Simulation summary

[r2SCAN meta-GGA] TaMoN₂ (P3m1), (112̄0)-oriented surface, 7.7 Å film: DOS near EF (about ±0.2 eV) = 0.393 states/eV per atom